Simulation summary

- Hf(HN(CH3)2)(N(CH3)2)(NH2) adsorbed on Hf/N-terminated HfN(100): rev-vdW-DF2 shortest Hf–N bond length between adsorbate and surface 2.12 angstrom, nearest-neighbor distance from adsorbate Hf to surface Hf 3.10 angstrom, shortest N–Hf bond length between adsorbate and surface 2.31 angstrom, r<sub>max</sub>(Hf–N), adsorbate-internal bonds 2.43 angstrom, r<sub>max</sub>(C–N), adsorbate-internal bonds 1.48 angstrom